Calculated properties

diamond cubic Si (space group Fd-3m), S on Si's site next to a vacancy of Si, charge +1, spin 1/2, about Cs symmetry, nucleus: Si with 4 Si at 2.35 to 2.36 Å, 5.89 Å from the atom with the most spin
functional: HSE06
remark: the isotropic part lacks core polarization
²⁹Si A-tensor principal component of least magnitude: -9.37 MHz
intermediate-magnitude principal value of the ²⁹Si hyperfine tensor: -9.76 MHz
²⁹Si HF tensor principal value Aii (largest in magnitude): -15.0 MHz